Computed values

compound & space group & method & remark & formation enthalpy [eV/atom] \\
\hline
Sc$_{2}$LuMg$_{3}$N$_{3}$O$_{3}$ & #12 & SevenNet-l3i5 (machine-learned potential) & - & -2.2 \\
InLaMgSiO$_{6}$ & #82 & HSE06 & - & -2.7 \\
Zr$_{3}$Hf$_{4}$C$_{2}$N$_{5}$ & #107 & r2SCAN+D3(BJ)-ATM & doubtful: it includes the strain energy of another functional's geometry & -1.8 \\
Zr$_{2}$Mg$_{3}$ & #166 & PET-MAD-S 1.6 (machine-learned potential) & - & 0.0 \\
Co$_{2}$Ti & #62 & LDA & doubtful: it includes the strain energy of another functional's geometry & -0.4 \\
LiCaCoH6 & F-43m & LAK & doubtful: it includes the strain energy of another functional's geometry & -0.5 \\
InAl4As3Sb2 & Imm2 & r2SCAN & - & -0.4 \\
Ba6Au3AsP2 & Immm & SOGGA11 & - & -0.9 \\
ordered Hg$_{0.75}$Zn$_{0.25}$Te & #160 & PET-OMAD-S+D3(BJ) (machine-learned potential) & - & -0.1 \\
ZnAg$_{8}$Au$_{2}$ & #12 & GAM & doubtful: it includes the strain energy of another functional's geometry & 0.0 \\
Al$_{3}$Fe$_{2}$Si & #227 & r2SCAN+rVV10 & - & -0.2 \\
IrZr$_{6}$TeSe & #190 & SOGGA & doubtful: it includes the strain energy of another functional's geometry & -0.8 \\